one-shot HSE06 on r2SCAN+rVV10 orbitals and geometries run on free-standing (010) slab of antipolar orthorhombic (Pbca) HfO2 with 6 cation layers, reference cell for hkl: 10.0 × 5.2 × 5.0 Å, adsorbate loading per face: 2 H2O per 50 Å² (remark: the same calculation in r2SCAN+rVV10 missed its lab check) finished: E_surf (mean of both faces, relative to the crystal and free H2O at 0 K) = 0.42 J/m2, energy of adsorption on the initially bare film, per H2O (negative when energetically favoured) = -2.102 eV
HSE06 on r2SCAN+rVV10 geometries run on a free-standing (100) film of 6 cation layers cut from non-polar orthorhombic (Pbcn) ZrO2, indexed on a 5.0 × 5.6 × 5.2 Å cell, with 2 H2O taken up on each face per 29 Å² cell (remark: the same calculation in r2SCAN+rVV10 missed its lab check; the Pbcn crystal isn't quite a minimum) finished: E_surf (mean of both faces, relative to the crystal and free H2O at 0 K) = 0.02 J/m2, energy of adsorption on the initially bare film, per H2O (negative when energetically favoured) = -1.845 eV